First-principles data

1. a-SiO2 with 4.1 F atoms/nm², etch step (*O)SiF3 + HF(g) + H2O(g) → *OH + H2O(g) + SiF4(g) (HF breaking the last Si-O back bond, with H2O as the proton's relay; once the site has reacted with 1 HF), at the Si that starts bonded to F at 1.56, F at 1.57, F at 1.57 and O at 1.61 Å, whose 1.61 Å bond breaks, 1.45 nm² cell: RPBE//r2SCAN+rVV10 (remark: not checked against measurements; one patch of a glass that a learned potential made; one site of one small amorphous model; the surface is metastable, as it has a lower form) E_coads (both molecules before reaction, negative when bound) -0.15 eV, ΔE_rxn with reactants and products at infinite separation -0.62 eV, reaction energy from separated reactants to separated products at the most favorable site found -0.63 eV, energy of reaction from infinitely separated reactants to surface-bound products prior to desorption -0.68 eV, desorption energy E_des of both gas-phase products 0.06 eV